Br3Ir2La6Ru (C2/m, monoclinic) was studied in r2SCAN+rVV10, where its nearest-neighbour La–Ru distance equals 2.81 Å, its nearest-neighbour La–Ir distance equals 2.84 Å and its nearest-neighbour La–Br distance equals 3.34 Å.